Calculated properties

When RhCl3(ad) → RhCl2(ad) + Cl(ad) on Al/Rh-terminated RhAl(110) precovered with C2H5 at 4.9 × 10¹⁴ cm⁻² (simulation cell of 1.01 nm² in the surface plane) is calculated with rev-vdW-DF2 (remark: the layer rearranges into a higher form than its reference, and a lower one may exist; further bonds break past the saddle), the d_TS(Rh-Cl), breaking bond is 2.81 Å, the imaginary frequency of the transition state (magnitude, rigid slab) is 115 cm-1, the net Bader charge on the adsorbate in the activated complex is -1.99 e and the ZPE correction to the forward barrier is -0.04 eV.
When RhCl(PF3)2(a) → Rh(PF3)2(a) + Cl(a) on the Rh(100) facet is calculated with rev-vdW-DF2 (remark: it probably has a faster way to split), the d_TS(Rh-Cl), breaking bond is 3.23 Å, the imaginary frequency of the transition state (magnitude, rigid slab) is 35 cm-1, the net Bader charge on the adsorbate in the activated complex is -0.46 e and the ZPE correction to the forward barrier is -0.01 eV.